Simulation summary

Formula  Case  Method  Result
second transition state (TS2) of Ge–Si bond oxidation by the HO₂⁻ anion in water, GeH(GeH₃)₂–SiH₃ SiGe model cluster  3 further explicit waters, etchant at 1 mol/L, multistep oxidation; at this point: Ge-Si breaks  B3LYP-D4/C-PCM  Ge-Si distance (bond to the leaving group) 2.766 Å; magnitude of the imaginary frequency 62 cm-1
the intermediate in the aqueous cleavage of the Ge-Si bond of GeH2(SiH3)-SiH3 (a cluster model of SiGe) by HF with H3O⁺  3 further explicit waters, etchant at 1 mol/L, its parts already together, dissociative path; at this point: with the bond broken and nothing in its place  B3LYP-D4/C-PCM  Ge-Si distance (bond to the leaving group) 3.037 Å
TS3 for Ge–Si bond cleavage in Ge(OH)₃-SiH₃ (SiGe cluster model) by aqueous NH₂O⁻  3 further explicit waters, etchant at 1 mol/L, associative path; at this point: H transfer  B3LYP-D4/C-PCM  Ge-Si distance (bond to the leaving group) 4.228 Å; magnitude of the imaginary frequency 999 cm-1